Computed values

Task: estimate the HSE06 on r²SCAN+rVV10 geometries result for substitutionally doped 2H-WSe2 (P63/mmc, F on Se, site fraction 6.25%, N_F = 2.0×10²¹ cm⁻³) (bulk layered crystal, periodic array of neutral dopants, at the undoped r2SCAN+rVV10 lattice, site symmetry m, no spin-orbit coupling) (remark: not checked against measurements; another form is close in energy, and other methods may prefer it).
Answer: calculated mean in-gap impurity-band position ⟨E_IB⟩ − E_VBM (majority spin) 0.11 eV, calculated onset of the in-gap majority-spin impurity band (VBM set to zero) -0.01 eV, calculated majority-spin in-gap impurity band maximum above the valence band edge 0.28 eV, proportion of majority-spin in-gap impurity band states occupied by electrons 100 %, F site-projected character of the majority-spin impurity band (IB) within the bandgap 5 % and contribution of the atoms neighboring F to the majority-spin in-gap impurity band 73 %

Q: What does TASK on r²SCAN geometries give for V-doped InGaZnO4 (R3m, 11.1% of Ga sites substituted, 1.4×10²¹ cm⁻³) (crystal with Ga and Zn in separate layers, periodic array of neutral dopants, at the undoped r2SCAN lattice, site symmetry m, no spin-orbit coupling) (remark: not checked against measurements; another form is close in energy, and other methods may prefer it)?
A: The calculated mean in-gap impurity-band position ⟨E_IB⟩ − E_VBM (majority spin) is 2.15 eV, the calculated onset of the in-gap majority-spin impurity band (VBM set to zero) is 2.13 eV, the calculated majority-spin in-gap impurity band maximum above the valence band edge is 2.16 eV, the proportion of majority-spin in-gap impurity band states occupied by electrons is 100 %, the V site-projected character of the majority-spin impurity band (IB) within the bandgap is 83 % and the contribution of the atoms neighboring V to the majority-spin in-gap impurity band is 11 %.